## reaction Ni(iPr-amd)2* → Ni(iPr-amd)* + iPr-amd* on Ni/Si-terminated NiSi(111), iPr-amd: N,N'-diisopropylacetamidinate
harmonic transition-state theory on r²SCAN+rVV10//rev-vdW-DF2 results
remark: the same calculation in rev-vdW-DF2 missed its lab check on barriers; the barrier may be far too high, as the path may not begin at the reactant's lowest pose
log₁₀ of the forward rate constant kf (s⁻¹) at 200 °C: 1.9
log₁₀ of the forward rate constant kf (s⁻¹) at 300 °C: 3.7
log₁₀ of the forward rate constant kf (s⁻¹) at 400 °C: 4.9
log10 of the site-normalized backward rate constant in s⁻¹ at unit coverages, 300 °C: -21.4
common logarithm of the reaction probability per molecule striking the surface from the gas at 300 °C: 0.0

## dissociation of Sc(CH₃C(CH₂)CH₃)I2* into ScI₂* and CH₃C(CH₂)CH₃* on Al/Sc-terminated Al₃Sc(111)
harmonic transition-state theory on r²SCAN+rVV10//rev-vdW-DF2 results
remark: the same calculation in rev-vdW-DF2 missed its lab check on barriers
log₁₀ of the forward rate constant kf (s⁻¹) at 200 °C: 4.0
log₁₀ of the forward rate constant kf (s⁻¹) at 300 °C: 5.3
log₁₀ of the forward rate constant kf (s⁻¹) at 400 °C: 6.2
log10 of the site-normalized backward rate constant in s⁻¹ at unit coverages, 300 °C: 9.1

## reaction cod* + O* → cyclo[CCH2CH2CHCHCH2CH2CH]* + OH* on Ir(111), cod: 1,5-cyclooctadiene
harmonic transition-state theory on rev-vdW-DF2 results
remark: this method missed its lab check on barriers
log10 of the forward rate constant in s⁻¹ at 200 °C, per site at unit coverages: 4.2
log10 of the forward rate constant in s⁻¹ at 300 °C, per site at unit coverages: 5.8
log10 of the forward rate constant in s⁻¹ at 400 °C, per site at unit coverages: 6.9
log10 of the site-normalized backward rate constant in s⁻¹ at unit coverages, 300 °C: 4.1

## reaction cod* + O* → cyclo[CH2CH2CHCHCH2CHCHCH]* + OH* on Rh(211), cod: 1,5-cyclooctadiene
harmonic transition-state theory on optB88-vdW//rev-vdW-DF2 results
remark: the same calculation in rev-vdW-DF2 missed its lab check on barriers
log10 of the forward rate constant in s⁻¹ at 200 °C, per site at unit coverages: -1.7
log10 of the forward rate constant in s⁻¹ at 300 °C, per site at unit coverages: 0.9
log10 of the forward rate constant in s⁻¹ at 400 °C, per site at unit coverages: 2.7
log10 of the site-normalized backward rate constant in s⁻¹ at unit coverages, 300 °C: -3.3

## cyclo[C(CHC)CH(O)CHCHCHCH]* → cyclo[C(CHC)CH(O)CHCCHCH]* + H* on Ru(101̄1)
harmonic transition-state theory on r²SCAN+rVV10//rev-vdW-DF2 results
remark: the same calculation in rev-vdW-DF2 missed its lab check on barriers
log₁₀ of the forward rate constant kf (s⁻¹) at 200 °C: 7.2
log₁₀ of the forward rate constant kf (s⁻¹) at 300 °C: 8.2
log₁₀ of the forward rate constant kf (s⁻¹) at 400 °C: 9.0
log10 of the site-normalized backward rate constant in s⁻¹ at unit coverages, 300 °C: 6.5

## reaction AlH2* + CuCl* → AlH2Cl* + Cu* on Cu(111)
harmonic transition-state theory on rev-vdW-DF2 results
remark: this method missed its lab check on barriers; the saddle is only one stage's, and another may be higher; a lower minimum lies just before the saddle; DFT didn't follow the whole path
log10 of the forward rate constant in s⁻¹ at 200 °C, per site at unit coverages: 13.0
log10 of the forward rate constant in s⁻¹ at 300 °C, per site at unit coverages: 13.1
log10 of the forward rate constant in s⁻¹ at 400 °C, per site at unit coverages: 13.1

## elementary step cyclo[CH(SiCl)CHCHCHCH]* → c-C5H5* + SiCl* on the silicon-terminated tetragonal MoSi₂(112) surface
harmonic transition-state theory on optB88-vdW//rev-vdW-DF2 results
remark: the same calculation in rev-vdW-DF2 missed its lab check on barriers; the surface itself rearranges
log₁₀ of the forward rate constant kf (s⁻¹) at 200 °C: 5.0
log₁₀ of the forward rate constant kf (s⁻¹) at 300 °C: 6.6
log₁₀ of the forward rate constant kf (s⁻¹) at 400 °C: 7.7

## reaction Mo(C6H6)2* + O* → Mo(C6H6)* + cyclo[CH(O)CHCHCHCHCH]* on Mo(321)
harmonic transition-state theory on optB88-vdW//rev-vdW-DF2 results
remark: the same calculation in rev-vdW-DF2 missed its lab check on barriers; a much lower path may exist; only an estimate, as no saddle converged
log10 of the forward rate constant in s⁻¹ at 200 °C, per site at unit coverages: -7.5
log10 of the forward rate constant in s⁻¹ at 300 °C, per site at unit coverages: -3.9
log10 of the forward rate constant in s⁻¹ at 400 °C, per site at unit coverages: -1.3
log10 of the site-normalized backward rate constant in s⁻¹ at unit coverages, 300 °C: 0.8

## reaction Al(CH3)2(Cp)* → Al(CH3)2* + (Cp)* on Al-terminated Al3Ta(110)
harmonic transition-state theory on rev-vdW-DF2 results
remark: this method missed its lab check on barriers; the barrier may be far too high, as the path may not begin at the reactant's lowest pose
log₁₀ of the forward rate constant kf (s⁻¹) at 200 °C: 9.6
log₁₀ of the forward rate constant kf (s⁻¹) at 300 °C: 10.3
log₁₀ of the forward rate constant kf (s⁻¹) at 400 °C: 10.8
log10 of the site-normalized backward rate constant in s⁻¹ at unit coverages, 300 °C: 9.2
common logarithm of the reaction probability per molecule striking the surface from the gas at 300 °C: 0.0

## C₂H₂(ads) → CHC(ads) + H(ads) on ε-TaN(101̄1) (N termination)
harmonic transition-state theory on r²SCAN+rVV10//rev-vdW-DF2 results
remark: the same calculation in rev-vdW-DF2 missed its lab check on barriers
log₁₀ of the forward rate constant kf (s⁻¹) at 200 °C: 0.0
log₁₀ of the forward rate constant kf (s⁻¹) at 300 °C: 2.4
log₁₀ of the forward rate constant kf (s⁻¹) at 400 °C: 4.0
log10 of the site-normalized backward rate constant in s⁻¹ at unit coverages, 300 °C: 2.0
common logarithm of the reaction probability per molecule striking the surface from the gas at 300 °C: 0.0

## the reaction HF* → F* + H* on Ru/Si-terminated CsCl-type RuSi(110)
harmonic transition-state theory on optB88-vdW//rev-vdW-DF2 results
remark: the same calculation in rev-vdW-DF2 missed its lab check on barriers
log₁₀ of the forward rate constant kf (s⁻¹) at 200 °C: 6.5
log₁₀ of the forward rate constant kf (s⁻¹) at 300 °C: 7.3
log₁₀ of the forward rate constant kf (s⁻¹) at 400 °C: 7.8
log10 of the site-normalized backward rate constant in s⁻¹ at unit coverages, 300 °C: -0.3
common logarithm of the reaction probability per molecule striking the surface from the gas at 300 °C: -4.5

## *CHCN → *CH + *CN on the Al-terminated (100) facet of RuAl
harmonic transition-state theory on optB88-vdW//rev-vdW-DF2 results
remark: the same calculation in rev-vdW-DF2 missed its lab check on barriers
log₁₀ of the forward rate constant kf (s⁻¹) at 200 °C: -8.6
log₁₀ of the forward rate constant kf (s⁻¹) at 300 °C: -4.9
log₁₀ of the forward rate constant kf (s⁻¹) at 400 °C: -2.3
log10 of the site-normalized backward rate constant in s⁻¹ at unit coverages, 300 °C: 1.9